Calculated properties

r2SCAN predicts that an O atom (bonded to 1 In and 2 Ga; 2.45 Å from the defect) at an O vacancy (charge 0; the missing O was bonded to 2 Ga and 3 Zn; nearest metals Zn at 1.7 Å, Ga at 1.7 Å, Ga at 2.3 Å, Zn at 2.4 Å and Zn at 2.5 Å) in amorphous InGaZnO4 of low density (5.53 g/cm³) (remark: such values missed their lab check; a learned potential made the glass) has a ¹⁷O quadrupole coupling C_Q (eQV_zz/h) of 5.14 MHz and a quadrupole asymmetry parameter η of 0.32.
LAK on r2SCAN geometries predicts that an O atom (bonded to 3 In; 2.46 Å from the defect) at an O vacancy holding two H (charge +2; as one H on metal and a hydroxyl; the missing O was bonded to 4 In; nearest metals In at 2.1 Å, In at 2.2 Å, In at 2.3 Å, In at 2.7 Å and In at 3.6 Å) in non-crystalline In–Ga–Zn oxide with [In]:[Ga]:[Zn] = 4:1:1 (remark: such values missed their lab check; a learned potential made the glass; includes a lasting rearrangement of the glass) has a ¹⁷O quadrupole coupling C_Q (eQV_zz/h) of 4.96 MHz.
r2SCAN with semicore states gives an O atom (bonded to 1 In and 3 Ga at 1.96 to 2.24 Å) in a-In-Ga-O (cation ratio In:Ga = 1:2) (no defects, quench #1) (remark: such values missed their lab check; a learned potential made the glass) a ¹⁷O quadrupole coupling C_Q (eQV_zz/h) of 3.67 MHz.
r2SCAN gives an O atom (bonded to 2 Ga and 1 Zn; 3.62 Å from the defect) at interstitial H (charge +1; as a hydroxyl; nearest metals Ga at 2.4 Å, In at 2.4 Å, In at 2.7 Å, Zn at 2.8 Å and Zn at 3.0 Å) in non-crystalline In–Ga–Zn oxide with [In]:[Ga]:[Zn] = 2:1:2 (remark: such values missed their lab check; a learned potential made the glass) a ¹⁷O quadrupole coupling C_Q (eQV_zz/h) of 4.60 MHz and a quadrupole asymmetry parameter η of 0.31.
r2SCAN predicts that an O atom (bonded to 2 Ga and 1 Zn; 3.52 Å from the defect) at an O vacancy (charge 0; the missing O was bonded to 1 Ga and 2 Zn; nearest metals Zn at 1.4 Å, Ga at 1.5 Å, Zn at 2.2 Å, Ga at 3.2 Å and Ga at 3.5 Å) in a-Ga-Zn-O (cation ratio Ga:Zn = 1:2) (remark: such values missed their lab check; a learned potential made the glass) has a ¹⁷O quadrupole coupling C_Q (eQV_zz/h) of 5.51 MHz and a quadrupole asymmetry parameter η of 0.29.
LAK on r2SCAN geometries gives an O atom (bonded to 1 In and 2 Ga; 2.14 Å from the defect) at an O vacancy (charge +2; the missing O was bonded to 3 Ga; nearest metals Ga at 2.0 Å, Ga at 2.1 Å, Ga at 2.5 Å, In at 3.0 Å and Ga at 3.3 Å) in a-In-Ga-O (cation ratio In:Ga = 1:5) (remark: such values missed their lab check; a learned potential made the glass) a ¹⁷O quadrupole coupling C_Q (eQV_zz/h) of 5.33 MHz.
r2SCAN gives an O atom (bonded to 1 In, 1 Ga and 1 Zn; 3.02 Å from the defect) at interstitial H (charge -1; as H on metal; nearest metals Zn at 1.7 Å, Zn at 1.8 Å, Ga at 2.2 Å, Zn at 2.9 Å and Zn at 3.1 Å) in non-crystalline In–Ga–Zn oxide with [In]:[Ga]:[Zn] = 1:1:2 (remark: such values missed their lab check; a learned potential made the glass; usually not the lowest form at this charge; includes a lasting rearrangement of the glass) a ¹⁷O quadrupole coupling C_Q (eQV_zz/h) of 5.27 MHz and a quadrupole asymmetry parameter η of 0.21.
r2SCAN predicts that an O atom (bonded to 2 In and 2 Zn at 1.95 to 2.23 Å) in a-In-Zn-O (cation ratio In:Zn = 1:1) (no defects, quench #3) (remark: such values missed their lab check; a learned potential made the glass) has a ¹⁷O quadrupole coupling C_Q (eQV_zz/h) of -2.33 MHz and a quadrupole asymmetry parameter η of 0.74.
LAK on r2SCAN geometries predicts that an O atom (bonded to 2 In and 2 Zn; 3.29 Å from the defect) at interstitial H (charge +1; as a hydroxyl; nearest metals Zn at 2.6 Å, In at 2.6 Å, In at 2.6 Å, Zn at 3.0 Å and Ga at 3.0 Å) in amorphous In-Ga-Zn oxide (In:Ga:Zn = 2:1:1) (remark: such values missed their lab check; a learned potential made the glass) has a ¹⁷O quadrupole coupling C_Q (eQV_zz/h) of 1.62 MHz.
LAK on r2SCAN geometries gives an O atom (bonded to 3 Ga at 1.84 to 1.93 Å) (the higher in coupling of 2 such) in a-Ga-Zn-O (cation ratio Ga:Zn = 5:1) (no defects, quench #2) (remark: such values missed their lab check; a learned potential made the glass) a ¹⁷O quadrupole coupling C_Q (eQV_zz/h) of 5.26 MHz.
HSE06 on r2SCAN geometries gives an O atom (bonded to 1 Ga and 2 Zn; 3.02 Å from the defect) at an O vacancy holding one H (charge -1; as H on metal; the missing O was bonded to 4 Zn; nearest metals Zn at 1.4 Å, Zn at 1.6 Å, Zn at 1.8 Å, Zn at 2.2 Å and Zn at 3.6 Å) in a-Ga-Zn-O (cation ratio Ga:Zn = 1:5) (remark: such values missed their lab check; a learned potential made the glass; metals trap two of the electrons, and in HSE06 such forms are almost never as stable as charge +1; the sign means little, as η is near 1) a ¹⁷O quadrupole coupling C_Q (eQV_zz/h) of 3.56 MHz.
LAK on r2SCAN geometries predicts that an O atom (bonded to 1 In and 3 Zn; 3.23 Å from the defect) at an O vacancy (charge +2; the missing O was bonded to 4 Zn; nearest metals Zn at 1.9 Å, Zn at 2.0 Å, Zn at 2.1 Å, Zn at 2.5 Å and Zn at 2.9 Å) in a-In-Zn-O (cation ratio In:Zn = 1:5) (remark: such values missed their lab check; a learned potential made the glass) has a ¹⁷O quadrupole coupling C_Q (eQV_zz/h) of 0.97 MHz.
LAK on r2SCAN geometries gives an O atom (bonded to 2 In and 1 Ga; 2.87 Å from the defect) at interstitial H (charge +1; as a hydroxyl; nearest metals Ga at 2.4 Å, In at 2.5 Å, Ga at 2.5 Å, Zn at 2.6 Å and Ga at 2.9 Å) in amorphous In-Ga-Zn oxide (In:Ga:Zn = 2:2:1) (remark: such values missed their lab check; a learned potential made the glass) a ¹⁷O quadrupole coupling C_Q (eQV_zz/h) of -3.47 MHz.
r2SCAN gives an O atom (bonded to 2 In and 1 Zn; 3.42 Å from the defect) at interstitial H (charge +1; as a hydroxyl; nearest metals Zn at 2.6 Å, Zn at 2.6 Å, In at 2.6 Å, Zn at 2.8 Å and Zn at 2.8 Å) in non-crystalline In–Ga–Zn oxide with [In]:[Ga]:[Zn] = 5:1:6 (remark: such values missed their lab check; a learned potential made the glass; includes a lasting rearrangement of the glass) a ¹⁷O quadrupole coupling C_Q (eQV_zz/h) of 4.94 MHz and a quadrupole asymmetry parameter η of 0.73.
r2SCAN with semicore states gives an O atom (bonded to 2 In and 2 Zn at 1.95 to 2.17 Å) in non-crystalline In–Ga–Zn oxide with [In]:[Ga]:[Zn] = 3:1:2 (no defects, quench #7) (remark: such values missed their lab check; a learned potential made the glass) a ¹⁷O quadrupole coupling C_Q (eQV_zz/h) of 1.54 MHz.
LAK on r2SCAN geometries predicts that an O atom (bonded to 2 Ga and 1 Zn; 3.66 Å from the defect) at an O vacancy (charge +2; the missing O was bonded to 1 In, 1 Ga and 2 Zn; nearest metals Zn at 1.7 Å, Zn at 2.1 Å, Ga at 2.3 Å, In at 2.7 Å and Zn at 3.1 Å) in non-crystalline In–Ga–Zn oxide with [In]:[Ga]:[Zn] = 1:1:4 (remark: such values missed their lab check; a learned potential made the glass) has a ¹⁷O quadrupole coupling C_Q (eQV_zz/h) of 5.12 MHz.
HSE06 on r2SCAN geometries gives an O atom (bonded to 4 Zn at 1.91 to 1.97 Å) in non-crystalline In–Ga–Zn oxide with [In]:[Ga]:[Zn] = 4:2:3 (no defects, quench #3) (remark: such values missed their lab check; a learned potential made the glass; the sign means little, as η is near 1) a ¹⁷O quadrupole coupling C_Q (eQV_zz/h) of 2.06 MHz.
HSE06 on r2SCAN geometries gives an O atom (bonded to 1 In and 2 Ga; 1.74 Å from the defect) at interstitial H (charge -1; as a hydroxyl; nearest metals Zn at 2.4 Å, In at 2.7 Å, In at 2.8 Å, Ga at 2.8 Å and Ga at 3.0 Å) in non-crystalline In–Ga–Zn oxide with [In]:[Ga]:[Zn] = 1:3:2 (remark: such values missed their lab check; a learned potential made the glass; it may ionize in a larger cell; metals trap two of the electrons, and in HSE06 such forms are almost never as stable as charge +1; the sign means little, as η is near 1) a ¹⁷O quadrupole coupling C_Q (eQV_zz/h) of -3.72 MHz.
r2SCAN gives an O atom (bonded to 2 In and 1 Ga at 1.83 to 2.13 Å) in a-In-Ga-O (cation ratio In:Ga = 2:1) (no defects, quench #1) (remark: such values missed their lab check; a learned potential made the glass) a ¹⁷O quadrupole coupling C_Q (eQV_zz/h) of 5.18 MHz and a quadrupole asymmetry parameter η of 0.34.
r2SCAN gives an O atom (bonded to 2 In and 1 Zn; 3.82 Å from the defect) at an O vacancy holding one H (charge +1; as H on metal; the missing O was bonded to 4 In; nearest metals In at 2.0 Å, In at 2.3 Å, In at 2.6 Å, In at 2.7 Å and Ga at 3.4 Å) in amorphous In-Ga-Zn oxide (In:Ga:Zn = 10:1:1) (remark: such values missed their lab check; a learned potential made the glass) a ¹⁷O quadrupole coupling C_Q (eQV_zz/h) of 4.06 MHz and a quadrupole asymmetry parameter η of 0.86.
LAK on r2SCAN geometries predicts that an O atom (bonded to 4 Ga; 2.48 Å from the defect) at an O vacancy holding one H (charge -1; as H on metal; the missing O was bonded to 3 Ga; nearest metals Ga at 1.7 Å, Ga at 1.9 Å, Ga at 2.2 Å, Ga at 2.7 Å and Ga at 3.2 Å) in glassy Ga2O3 (remark: such values missed their lab check; a learned potential made the glass; metals trap two of the electrons, and in HSE06 such forms are almost never as stable as charge +1) has a ¹⁷O quadrupole coupling C_Q (eQV_zz/h) of 3.77 MHz.
HSE06 on r2SCAN geometries predicts that an O atom (bonded to 1 In and 3 Zn; 2.88 Å from the defect) at an O vacancy (charge +2; the missing O was bonded to 2 In and 1 Zn; nearest metals Zn at 2.1 Å, In at 2.2 Å, In at 2.3 Å, In at 3.3 Å and Zn at 3.5 Å) in non-crystalline In–Ga–Zn oxide with [In]:[Ga]:[Zn] = 2:1:3 (remark: such values missed their lab check; a learned potential made the glass; the sign means little, as η is near 1) has a ¹⁷O quadrupole coupling C_Q (eQV_zz/h) of -2.42 MHz.
LAK on r2SCAN geometries gives an O atom (bonded to 2 Ga and 2 Zn; 3.65 Å from the defect) at an O vacancy holding one H (charge -1; as H on metal; the missing O was bonded to 1 In, 2 Ga and 1 Zn; nearest metals Ga at 1.8 Å, In at 2.0 Å, In at 2.2 Å, Zn at 2.5 Å and In at 3.2 Å) in amorphous In-Ga-Zn oxide (In:Ga:Zn = 1:2:1) (remark: such values missed their lab check; a learned potential made the glass; the structure isn't a minimum in HSE06; metals trap two of the electrons, and in HSE06 such forms are almost never as stable as charge +1; the sign means little, as η is near 1) a ¹⁷O quadrupole coupling C_Q (eQV_zz/h) of 3.58 MHz.
r2SCAN predicts that an O atom (bonded to 1 In, 1 Ga and 2 Zn at 1.86 to 2.35 Å) (the higher in coupling of 2 such) in non-crystalline In–Ga–Zn oxide with [In]:[Ga]:[Zn] = 5:1:3 (no defects, quench #1) (remark: such values missed their lab check; a learned potential made the glass) has a ¹⁷O quadrupole coupling C_Q (eQV_zz/h) of 1.93 MHz and a quadrupole asymmetry parameter η of 0.85.
HSE06 on r2SCAN geometries predicts that an O atom (bonded to 3 In; 2.88 Å from the defect) at an O vacancy (charge +2; the missing O was bonded to 2 In and 1 Zn; nearest metals In at 1.9 Å, Zn at 2.0 Å, In at 2.2 Å, In at 3.0 Å and In at 3.2 Å) in a-In-Zn-O (cation ratio In:Zn = 5:1) (remark: such values missed their lab check; a learned potential made the glass; the structure isn't a minimum in HSE06) has a ¹⁷O quadrupole coupling C_Q (eQV_zz/h) of 5.02 MHz.